Computed values

The (110) surface plane of zinc-blende InP (thickness t = 10.5 Å) was studied in HSE06@PBE, where its calculated band gap equals 1.66 eV. In experiments on bulk InP (zinc blende, F-43m), the band gap is 1.34 eV (300 K).
Neutral V_Fe in MgGeFe4O8 (#216) (28-atom supercell) was studied in DFT-r2SCAN, where its density of states within about 0.4 eV of the Fermi level equals 0.263 states/eV per atom, its spin polarisation near the Fermi level equals -79.41 %, its net spin moment of the cell equals 29.96 μB and its largest spin moment on one atom equals 4.060 μB.